SiClN(C(CH3)(NCH(CH3)2))(CH(CH3)2) adsorbed on Ni-terminated δ-Ni2Si(100) (axes b < a < c)
functional: rev-vdW-DF2
shortest adsorbate-to-substrate N–Ni bond distance: 1.99 angstrom
shortest adsorbate-to-substrate H–Ni bond distance: 1.76 angstrom
shortest adsorbate-to-substrate Si–Ni bond distance: 2.19 angstrom
shortest bond from adsorbate Si to surface Si: 2.73 angstrom
longest carbon-carbon bond length in the adsorbate: 1.54 angstrom
maximum C-N bond length within the adsorbate: 1.48 angstrom